Simulation summary

compound & symmetry & method & result & measured \\
\hline
B2 CoAl & Pm-3m & WC & electronic DOS in a window of about ±0.2 eV centered on the Fermi energy 0.412 states/eV per atom; mean Fermi speed 2.947 10⁵ m/s & - \\
realgar (arsenic monosulfide) & P2_1/c & r2SCAN+D3(BJ) & calculated bandgap 1.79 eV & optical gap 2.4 eV (realgar, photoconductivity) \\
InGaAlP3 & P3m1 & WC & hole conductivity effective mass (directional harmonic mean) 0.225 m₀ & - \\
B4PAs2Sb & R3m & PET-MAD-S 1.6 (machine-learned potential) & atomic volume 14.3 Å³/atom & - \\